Compound, Symmetry, Case, expt., Theory, Remark, Result
FeO₆RhS, No. 1, -, -, r²SCAN+U+rVV10, -, calculated Eg^dir 1.48 eV
BNiO₄Y, No. 11, -, -, r²SCAN+U, -, net spin moment 0.00 μB per atom
Ti2NbSn, P42/mmc, (210) surface, -, r2SCAN, -, surface formation energy 1.72 J m⁻²
CaMgSe₂, No. 166, -, -, r²SCAN+rVV10, -, volume per atom 22.9 Å3/atom
In₂NbO₅, No. 8, -, -, r2SCAN, -, net spin moment 0.00 μB per atom
D019 Mn₃Sn, -, -, -, r2SCAN, -, "energy gain of noncollinear order over the lowest collinear state 74.3 meV per magnetic atom; energy gain of noncollinear order at fixed geometry 73.0 meV per magnetic atom; noncoplanar stabilization energy relative to the most stable coplanar or collinear spin configuration 0.0 meV per magnetic atom; stabilisation energy of the lowest-energy order found (collinear or non-collinear) with respect to the candidate's own magnetic order 84.8 meV per magnetic atom; energy gain of the most stable spin configuration, collinear or otherwise, over ferromagnetic alignment 122 meV per magnetic atom"
La2CoGa6, Fm-3m, -, -, r2SCAN, -, bulk modulus B 77 GPa
Au₄Cu₂₂Pt, No. 216, along: 1 0 0, -, r2SCAN, -, [100] ideal tensile strength 16.7 GPa; critical tensile strain εc at peak stress 20 %
As₂CaIn₂, No. 166, -, -, r²SCAN+rVV10, -, ρ 5.26 g cm⁻³; ΔE vs. competing phases -49 meV per atom; cohesion energy 3.49 eV atom⁻¹
GeSe3, C2/m, -, -, r²SCAN+rVV10, -, volume per atom 29.3 Å3/atom
Ru2IrO7, P21212, -, -, r²SCAN+rVV10, -, volume per atom 10.4 Å3/atom
Bi₂Si₂Zn, No. 166, -, -, r²SCAN+rVV10, -, ρ 7.09 g cm⁻³; ΔE vs. competing phases 232 meV per atom; cohesion energy 3.05 eV atom⁻¹; electronic density of states at the Fermi level N(EF) 0.24 per eV per atom
GaLiO₂, No. 122, -, -, r²SCAN+rVV10, -, rigidity modulus 48 GPa; elastic modulus 124 GPa
BLa₂N₃Zn₂, No. 7, -, -, r2SCAN, -, ρ 6.32 g cm⁻³; ΔE vs. competing phases 62 meV per atom; cohesion energy 5.05 eV atom⁻¹; electronic density of states at the Fermi level N(EF) 0.13 per eV per atom
F₄SnV, No. 14, -, -, r²SCAN+U+rVV10, -, volume per atom 14.3 Å3/atom
AgCPt, No. 164, -, -, r2SCAN, -, enthalpy of formation 0.31 eV atom⁻¹
Mn₄Si₃, No. 63, -, -, r2SCAN, -, volume per atom 11.5 Å3/atom
BaHgSnTe₄, No. 43, (111) surface plane, -, r²SCAN+rVV10, -, surface formation energy 0.43 J m⁻²
Ni₃P₄W, No. 11, -, -, r²SCAN+rVV10, -, enthalpy of formation -0.44 eV atom⁻¹
Ca₂GaN₄P, No. 82, -, -, HSE06, -, calculated Eg^dir 5.31 eV; calculated band gap including spin-orbit coupling 5.03 eV
Al₄As₂Se₃, No. 5, -, -, r²SCAN+rVV10, -, volume per atom 23.9 Å3/atom
BaPdAs2, Cmmm, -, -, r2SCAN, -, net spin moment 0.00 μB per atom
MoN₆Tc₂Zn₂, No. 8, -, -, r2SCAN, -, bulk modulus B 224 GPa
CoPd₂Ti, No. 123, -, -, r2SCAN, -, rigidity modulus 96 GPa; elastic modulus 246 GPa
BH₄In, No. 63, -, -, HSE06, -, calculated Eg^dir 3.49 eV
Fe₂O₃, No. 141, -, "Fe2O3 (hematite, R-3c): formation enthalpy -822 kJ/mol", r²SCAN+U, -, enthalpy of formation -1.60 eV atom⁻¹
Cr₂S₅Y₂, No. 14, -, -, r²SCAN+rVV10, -, ρ 4.13 g cm⁻³; ΔE vs. competing phases 35 meV per atom; cohesion energy 5.22 eV atom⁻¹
F₁₈Fe₄Mn₃, No. 217, start: r²SCAN, -, spin-polarised G₀W₀@r²SCAN (with r²SCAN+U's spin-orbit coupling added), -, G0W0 quasiparticle band gap including spin-orbit coupling (r2SCAN starting point) 4.33 eV; CBM exchange splitting Δex (G₀W₀/r²SCAN + SOC) 2.91 eV; r2SCAN+G0W0+SOC separation between the conduction band edge and the lowest unoccupied d state 0.00 eV
Sr2MgAlN3, P-1, -, -, r2SCAN, -, ρ 4.15 g cm⁻³; ΔE vs. competing phases 16 meV per atom; cohesion energy 4.40 eV atom⁻¹
BCr₃Fe₃P₂, No. 189, -, -, r2SCAN, -, bulk modulus B 176 GPa
CrCs₈FN₉O₅, No. 1, "(100) surface plane, no spin", -, r²SCAN+rVV10, perhaps lowered by a distortion, surface formation energy 0.33 J m⁻²
N₄Si₂Zr, No. 9, -, -, r2SCAN, -, volume per atom 12.2 Å3/atom